Simulation summary

Within DFT-r2SCAN, the V_Mo–O complex in AlMo$_3$ (Pm-3n, #223) (O next to 1 Al and 3 Mo) (remark: rough, from a coarse k-mesh) is found to have a relaxation volume of -1.3 Å³. Within DFT-r2SCAN, off-center O on the Si site in dinickel silicide (Pnma, #62) is found to have a relaxation volume in a 192-site supercell of -0.4 Å³, a distance from the point-defect atom to the closest nickel atom of 1.95 Å, an off-center displacement of the O defect atom of 0.74 Å and a Q$_{Bader}$(O), defect atom of -1.02 e. Within DFT-r2SCAN, a zirconium vacancy in AlZr$_3$ (Pm-3m, #221) is found to have a relaxation volume in a 108-site supercell of -9.1 Å³. Within DFT-HSE06, germanium at the phosphorus position in zinc-blende gallium monophosphide (in its lowest form at each charge) (remark: not checked against measurements) is found to have a defect relaxation volume for q = 0 of 6.8 Å³, a formation energy sensitivity to equibiaxial tensile strain in the (001) plane for the defect with charge 0, ∂E$_{form}$/∂ε of -43 meV/%, a minimum ∂E$_{form}$/∂ε over orientations, uniaxial tension along [110] with lateral relaxation, charge state 0 of -40 meV/% and a strain derivative of the defect formation energy for uniaxial stress along [110] (tensile strain positive), charge state 0, maximum over defect orientations of -1 meV/%.